DFT results

1. TiN(001)/m-ZrO$_2$(010)/TiN(001) stack with 5.5 extra O atoms per nm², N atom (bonded to 1 N at 1.34 Å and 3 Ti at 2.03 to 2.08 Å; 2.5 Å from the defect's centre; 0.4 Å into the electrode from the electrode's outer plane) at interstitial F (2.4 Å into the electrode from the electrode's outer plane) in a stack: r2SCAN (remark: one small model of the interface; includes a wider rearrangement of the stack; atoms move off their sites) Bader charge of N (ground state) -0.85 e
2. beta-silicon nitride (space group No. 176), Ir interstitial, charge -3, atom: N with 4 Si at 1.80 to 1.95 Å, 2.8 Å from the defect: r2SCAN Bader charge of N (ground state) -2.27 e, change in the Bader charge of N (from the perfect crystal) 0.04 e
3. bare Ge(100) p(2×2) surface with tilted dimers, N atom (bonded to 2 C and Ti, and to Ge of the surface; one of 2 alike) of intact adsorbed Ti(NMe2)4, surface coverage 0.78 nm⁻²: r2SCAN on r2SCAN+rVV10 geometries Bader charge of N (ground state) -1.27 e, Bader charge of N (with the core hole, counting its charge) -1.21 e, adsorbate's gain of Bader electrons with the core hole (which overstates the charge transfer) 0.34, range of the initial-state N 1s shifts over the like atoms (highest less lowest) 0.12 eV
4. wurtzite AlN (space group P63mc), Sc on Al's site next to interstitial H, charge +1: r2SCAN Bader charge of N (mean over 2 atoms 3.3 Å from the defect's centre) -2.39 e, Bader charge of Al (mean over 3 atoms 3.9 Å from the defect's centre) 2.40 e